{"compound": "PtMnCl6", "space_group": "R-3, no. 148", "method": "DFT (LDA)", "maximum local spin moment [Bohr magnetons]": 4.168}
{"compound": "MnZrCa2O6", "space_group": "Fm-3m, no. 225", "method": "SCAN", "remark": "not the ground state", "maximum local spin moment [Bohr magnetons]": 2.655}
{"compound": "Ni2GeO4", "space_group": "Fd-3m", "system": "+2% biaxial strain in the (001) plane", "method": "r²SCAN+rVV10", "maximum local spin moment [Bohr magnetons]": 1.676, "energy difference ΔE with respect to the unstrained lattice [meV/atom]": 7.644, "mean biaxial stress (tension positive) [GPa]": 6.050, "measured": "unstrained Ni2GeO4 (spinel, Fd-3m): ordered moment = 2.2 μB (for Ni, neutron diffraction)"}
{"compound": "Bi2EuO4I", "space_group": "P4/mmm, no. 123", "method": "hybrid DFT (HSE06)", "maximum local spin moment [Bohr magnetons]": 5.994}
{"compound": "CoNbVO6", "space_group": "P1", "method": "vdW-DF-C09", "maximum local spin moment [Bohr magnetons]": 2.527}
{"compound": "OsRbF6", "space_group": "R-3, no. 148", "system": "lattice parameters set to KOsF6 values", "method": "DFT (r2SCAN)", "maximum local spin moment [Bohr magnetons]": 1.668}
{"compound": "RhFr2F5", "space_group": "P4/mmm, no. 123", "system": "-1% isotropic strain within the (001) plane", "method": "DFT (r2SCAN)", "maximum local spin moment [Bohr magnetons]": 0.000, "energy difference ΔE with respect to the unstrained lattice [meV/atom]": 0.611, "mean biaxial stress (tension positive) [GPa]": -0.425}
{"compound": "uranium nitride bromide", "space_group": "P4/nmm, no. 129", "method": "hybrid DFT (HSE06)", "maximum local spin moment [Bohr magnetons]": 1.559}
{"compound": "rhombohedral bismuth ferrite", "space_group": "R3c, no. 161", "system": "-1% isotropic strain within the (10-10) plane", "method": "DFT-PBEsol", "maximum local spin moment [Bohr magnetons]": 3.503, "energy difference ΔE with respect to the unstrained lattice [meV/atom]": 0.991, "mean biaxial stress (tension positive) [GPa]": -1.327, "measured": "unstrained BiFeO3 (R3c): ordered moment = 3.8 μB (for Fe, approximate)"}
{"compound": "RuLaSrBaO6", "space_group": "R3, no. 146", "system": "+3% [11-20] uniaxial strain, lateral dimensions fixed", "method": "r²SCAN+rVV10", "remark": "not the ground state", "maximum local spin moment [Bohr magnetons]": 1.810}
{"compound": "VMg5O6", "space_group": "C2/m, no. 12", "method": "DFT (LDA)", "maximum local spin moment [Bohr magnetons]": 2.572}
{"compound": "sodium manganese trichloride", "space_group": "R-3, no. 148", "system": "+3% isotropic strain within the (11-20) plane", "method": "r²SCAN+rVV10", "maximum local spin moment [Bohr magnetons]": 4.584}